Crystal & Space group & Functional & Volume per atom [Å^3/atom] \\
\hline
Na2PdI6 & Fm-3m & PET-OMat-S (machine-learned potential) & 38.3 \\